Q: What does PBEsol give for the band of the bend of OH bonded to two Zn (the lower in wavenumber of 2 such; one mode per cell) at the reacting site after the step O-HfCl3* + H2O → O-HfCl2(OH)* + HCl (earlier: HfCl4 binds at O-H and loses Cl as HCl) on OH-terminated amorphous InGaZnO4 (6.9 OH nm⁻²) (1.2 nm² per periodic cell) (remark: such values missed their lab check in r2SCAN+rVV10; one small patch, and a learned potential made the glass; other bonds also changed, which the equation doesn't show; the product may have lower forms; less sure, as it couples to atoms that were held)?
A: The harmonic vibrational wavenumber ν̃ is 803 cm-1.

Q: What does PBEsol give for the band of the bend of OH bonded to Si (mixed with the Si-O stretch of OH bonded to Si; motion of the slab's own bonds; the 3rd highest in wavenumber of 3 such; one mode per cell) at the reacting site after the step O-H* + SiPh(OMe)3 → O-SiPh(OMe)2* + MeOH on Q³ α-cristobalite SiO2(101) surface (4.9 SiOH nm⁻²) (1.6 nm² per periodic cell) (remark: such values missed their lab check in r2SCAN+rVV10; another conformer than in r2SCAN+rVV10; the product may have lower forms)?
A: The harmonic vibrational wavenumber ν̃ is 886 cm-1.

Q: What does r2SCAN+rVV10 give for the band of the Si-H stretch of SiH bonded to three Si (2 modes per cell) at the reacting site after the step SiH2Cl2(g) → SiH2Cl* + Cl* (at two bonded surface atoms (bare Si and bare Si)) on H/Si(110) (H-capped everywhere but the reacting site) (1.3 nm² per periodic cell) (remark: the product may have lower forms)?
A: The band position in the harmonic approximation with the electric vector perpendicular to the surface is 2179 cm-1 and the harmonic wavenumber for an electric field parallel to the surface is 2173 cm-1.

Q: What does rev-vdW-DF2 give for the band of the O-H stretch of hydrogen-bonded OH bonded to two Hf (the lower in wavenumber of 2 such; one mode per cell) at the reacting site after the step O-H* + (O)2HfCl2* → (O)3HfCl* + HCl (earlier: HfCl4 binds at O-H and loses Cl as HCl, then the grafted group loses Cl as HCl to another O-H; one surface proton had also moved) on hydroxylated m-HfO2(001) with 7.6 bridging OH/nm² (1.1 nm² per periodic cell) (remark: such values missed their lab check in r2SCAN+rVV10; the product may have lower forms)?
A: The harmonic vibrational wavenumber ν̃ is 2760 cm-1.

Task: estimate the PBEsol result for the band of the bend of NH bonded to two Si (the higher in wavenumber of 2 such; one mode per cell) at the reacting site after the step Ru(chd)(CO)3 → Ru(chd)(CO)2* + CO (chd = 1,3-cyclohexadiene) on (0001)-oriented β-Si3N4 with 6.0 NH2 and 6.0 NH surface species per nm² (1.5 nm² per periodic cell) (remark: such values missed their lab check in r2SCAN+rVV10; the product may have lower forms).
Answer: harmonic vibrational wavenumber ν̃ 1147 cm-1

Task: estimate the r2SCAN+rVV10 result for the band of the Al-N stretch of NH3 bonded to Al (mixed with the motion of the slab's own bonds; wag of NH2 bonded to Al; 5 modes per cell) on AlN(0001), with NH2 on three in four of the top Al atoms and NH3 on the rest (1.0 nm² cell) (remark: the slab has an unscreened polarization field).
Answer: intensity-weighted mean harmonic frequency 582 cm-1 and harmonic frequency of the deuterated isotopologue (D replacing H) 498 cm-1

Q: What does PBEsol give for the band of the Al-O stretch of OH bonded to two Al and Ru (2 modes per cell) at the reacting site after the step O-H* + Ru(EtCp)2 → O-Ru(EtCp)* + EtCpH on hydroxylated α-Al2O3(0001), with 15.3 bridging OH per nm² (1.4 nm² cell) (remark: such values missed their lab check in r2SCAN+rVV10; the product may have lower forms; less sure, as it couples to atoms that were held)?
A: The intensity-weighted mean harmonic frequency is 637 cm-1.

Task: estimate the r2SCAN+rVV10 result for the band of the scissor of CH2 bonded to C and two Ru (mixed with the antisymmetric deformation of CH3 bonded to C; one mode per cell) at the reacting site after the step ZnEt2 → ZnEt* + Et* on Ru(0001), with a quarter layer of O in hcp hollows (2×2) (1.0 nm² per periodic cell) (remark: such values missed their lab check in r2SCAN+rVV10; the product may have lower forms).
Answer: harmonic vibrational wavenumber ν̃ 1413 cm-1